First-principles data

We ran RPBE+D3 on Ga2AlBP4 [Pm, monoclinic] (-1.5% biaxial strain in the (001) plane) and found that its E_strained − E_unstrained is 5.525 meV per atom and its average in-plane stress (tensile positive) is -3.242 GPa.
When Ni3Sn2Sb2 [C2/m] (+0.5% uniaxial strain along [001]) is calculated with DFT (PBE), the DOS within ~0.2 eV of E_F is 0.437 states/eV per atom, the E_strained − E_unstrained is 0.167 meV per atom and the uniaxial stress σ (positive in tension) is 0.507 GPa.
We ran DFT (PBEsol) on SnSi3C2Ge2 [Pm, monoclinic] (at 20 GPa) and found that its DOS within ~0.2 eV of E_F is 0.202 states/eV per atom.
When Sc2InGaO6 [P-3m1, trigonal] (-2% biaxial strain in the (0001) plane) is calculated with DFT-LDA, the E_strained − E_unstrained is 13.82 meV per atom and the average in-plane stress (tensile positive) is -9.609 GPa.